NaKGe₂H₆ [Pm, #6] by r2SCAN+D3(BJ)-ATM (remark: doubtful: the cell and its end members may not have kept one structure) -> mixing energy relative to KGeH₃ and NaGeH₃ in the P21/m structure 14.71 meV atom⁻¹